Calculated properties

According to r2SCAN, VWPd6 (P-6m2) has an imaginary part of the interband dielectric function at 3 eV of 21 and an imaginary part of the interband dielectric function at 5 eV of 6.6.

At the r2SCAN level, SnRu$_{2}$Ge (P4/mmm) shows an imaginary part of the interband dielectric function at 3 eV of 13 and an imaginary part of the interband dielectric function at 5 eV of 7.6.

According to r2SCAN, Ni$_{2}$FeNb (I4/mmm) has an imaginary part of the interband dielectric function at 0.5 eV of 39, an imaginary part of the interband dielectric function at 0.75 eV of 37, an imaginary part of the interband dielectric function at 1 eV of 28, an imaginary part of the interband dielectric function at 1.25 eV of 30, an imaginary part of the interband dielectric function at 1.5 eV of 31 and an imaginary part of the interband dielectric function at 2 eV of 29.

At the r2SCAN level, Ga$_{2}$Pd$_{4}$La$_{2}$Ca (C2/m) shows an imaginary part of the interband dielectric function at 0.5 eV of 78, an imaginary part of the interband dielectric function at 0.75 eV of 50, an imaginary part of the interband dielectric function at 1 eV of 35, an imaginary part of the interband dielectric function at 1.25 eV of 25, an imaginary part of the interband dielectric function at 1.5 eV of 20 and an imaginary part of the interband dielectric function at 2 eV of 12.

According to r2SCAN, Pt$_{2}$SbAs (P3m1) has an imaginary part of the interband dielectric function at 0.5 eV of 47, an imaginary part of the interband dielectric function at 0.75 eV of 41, an imaginary part of the interband dielectric function at 1 eV of 23, an imaginary part of the interband dielectric function at 1.25 eV of 20, an imaginary part of the interband dielectric function at 1.5 eV of 19 and an imaginary part of the interband dielectric function at 2 eV of 24.

According to r2SCAN, Sn$_{2}$Al$_{3}$PdSc$_{3}$ (P$\bar{6}$2m) has an imaginary part of the interband dielectric function at 0.5 eV of 23, an imaginary part of the interband dielectric function at 0.75 eV of 18, an imaginary part of the interband dielectric function at 1 eV of 24, an imaginary part of the interband dielectric function at 1.25 eV of 22, an imaginary part of the interband dielectric function at 1.5 eV of 24 and an imaginary part of the interband dielectric function at 2 eV of 22.

According to r2SCAN, SnRh$_{5}$ (Cmmm) has an imaginary part of the interband dielectric function at 3 eV of 16 and an imaginary part of the interband dielectric function at 5 eV of 5.7.

According to r2SCAN, La3RhIn3Pb2 (P-62m) has an imaginary part of the interband dielectric function at 3 eV of 19 and an imaginary part of the interband dielectric function at 5 eV of 8.4.

At the r2SCAN level, Al$_{5}$Mg$_{7}$Ba (Imm2) shows an imaginary part of the interband dielectric function at 3 eV of 8.5 and an imaginary part of the interband dielectric function at 5 eV of 2.1.

At the r2SCAN level, Au$_{5}$RuLa$_{6}$ (Immm) shows an imaginary part of the interband dielectric function at 3 eV of 7.4 and an imaginary part of the interband dielectric function at 5 eV of 9.4.

At the r2SCAN level, Mo$_{6}$Nb$_{5}$Ta (Immm) shows an imaginary part of the interband dielectric function at 0.5 eV of 50, an imaginary part of the interband dielectric function at 0.75 eV of 33, an imaginary part of the interband dielectric function at 1 eV of 28, an imaginary part of the interband dielectric function at 1.25 eV of 28, an imaginary part of the interband dielectric function at 1.5 eV of 26 and an imaginary part of the interband dielectric function at 2 eV of 19.

According to r2SCAN, GaInMg$_{14}$ (P4/mmm) has an imaginary part of the interband dielectric function at 0.5 eV of 101, an imaginary part of the interband dielectric function at 0.75 eV of 86, an imaginary part of the interband dielectric function at 1 eV of 59, an imaginary part of the interband dielectric function at 1.25 eV of 43, an imaginary part of the interband dielectric function at 1.5 eV of 24 and an imaginary part of the interband dielectric function at 2 eV of 11.

At the r2SCAN level, Al$_{2}$AgMg$_{2}$ (C2/m) shows an imaginary part of the interband dielectric function at 0.5 eV of 60, an imaginary part of the interband dielectric function at 0.75 eV of 43, an imaginary part of the interband dielectric function at 1 eV of 34, an imaginary part of the interband dielectric function at 1.25 eV of 43, an imaginary part of the interband dielectric function at 1.5 eV of 47 and an imaginary part of the interband dielectric function at 2 eV of 34.

At the r2SCAN level, In$_{4}$Pd$_{4}$Ba (I4/m) shows an imaginary part of the interband dielectric function at 0.5 eV of 67, an imaginary part of the interband dielectric function at 0.75 eV of 44, an imaginary part of the interband dielectric function at 1 eV of 22, an imaginary part of the interband dielectric function at 1.25 eV of 12, an imaginary part of the interband dielectric function at 1.5 eV of 11 and an imaginary part of the interband dielectric function at 2 eV of 7.9.

At the r2SCAN level, ZnPdIrHf (I$\bar{4}$m2) shows an imaginary part of the interband dielectric function at 0.5 eV of 20, an imaginary part of the interband dielectric function at 0.75 eV of 22, an imaginary part of the interband dielectric function at 1 eV of 36, an imaginary part of the interband dielectric function at 1.25 eV of 27, an imaginary part of the interband dielectric function at 1.5 eV of 22 and an imaginary part of the interband dielectric function at 2 eV of 19.

According to r2SCAN, Ga$_{6}$Nb$_{10}$N (P$\bar{3}$1m) has an imaginary part of the interband dielectric function at 3 eV of 16 and an imaginary part of the interband dielectric function at 5 eV of 10.

At the r2SCAN level, Mg8In2Ga (Immm) shows an imaginary part of the interband dielectric function at 0.5 eV of 65, an imaginary part of the interband dielectric function at 0.75 eV of 39, an imaginary part of the interband dielectric function at 1 eV of 32, an imaginary part of the interband dielectric function at 1.25 eV of 53, an imaginary part of the interband dielectric function at 1.5 eV of 71 and an imaginary part of the interband dielectric function at 2 eV of 37.

At the r2SCAN level, Cr2AlC (R-3m) shows an imaginary part of the interband dielectric function at 0.5 eV of 61, an imaginary part of the interband dielectric function at 0.75 eV of 52, an imaginary part of the interband dielectric function at 1 eV of 29, an imaginary part of the interband dielectric function at 1.25 eV of 29, an imaginary part of the interband dielectric function at 1.5 eV of 24 and an imaginary part of the interband dielectric function at 2 eV of 22.

According to r2SCAN, Pt2Cu3Au (P4/mmm) has an imaginary part of the interband dielectric function at 0.5 eV of 48, an imaginary part of the interband dielectric function at 0.75 eV of 32, an imaginary part of the interband dielectric function at 1 eV of 30, an imaginary part of the interband dielectric function at 1.25 eV of 27, an imaginary part of the interband dielectric function at 1.5 eV of 24 and an imaginary part of the interband dielectric function at 2 eV of 15.

At the r2SCAN level, Sn$_{7}$Os$_{3}$ (Im$\bar{3}$m) shows an imaginary part of the interband dielectric function at 0.5 eV of 58, an imaginary part of the interband dielectric function at 0.75 eV of 39, an imaginary part of the interband dielectric function at 1 eV of 32, an imaginary part of the interband dielectric function at 1.25 eV of 17, an imaginary part of the interband dielectric function at 1.5 eV of 8.8 and an imaginary part of the interband dielectric function at 2 eV of 8.1.

At the r2SCAN level, Ga$_{3}$Nb$_{2}$ (Fdd2) shows an imaginary part of the interband dielectric function at 0.5 eV of 59, an imaginary part of the interband dielectric function at 0.75 eV of 41, an imaginary part of the interband dielectric function at 1 eV of 31, an imaginary part of the interband dielectric function at 1.25 eV of 24, an imaginary part of the interband dielectric function at 1.5 eV of 22 and an imaginary part of the interband dielectric function at 2 eV of 19.

According to r2SCAN, Ga$_{2}$IrZr$_{2}$ (P4/mnc) has an imaginary part of the interband dielectric function at 0.5 eV of 23, an imaginary part of the interband dielectric function at 0.75 eV of 25, an imaginary part of the interband dielectric function at 1 eV of 26, an imaginary part of the interband dielectric function at 1.25 eV of 30, an imaginary part of the interband dielectric function at 1.5 eV of 28 and an imaginary part of the interband dielectric function at 2 eV of 21.

At the r2SCAN level, Au$_{5}$Pd$_{7}$ (C2/m) shows an imaginary part of the interband dielectric function at 3 eV of 10 and an imaginary part of the interband dielectric function at 5 eV of 5.1.

According to r2SCAN, Ti$_{4}$GeC$_{3}$ MAX phase has an imaginary part of the interband dielectric function at 0.5 eV of 23, an imaginary part of the interband dielectric function at 0.75 eV of 31, an imaginary part of the interband dielectric function at 1 eV of 32, an imaginary part of the interband dielectric function at 1.25 eV of 27, an imaginary part of the interband dielectric function at 1.5 eV of 24 and an imaginary part of the interband dielectric function at 2 eV of 24.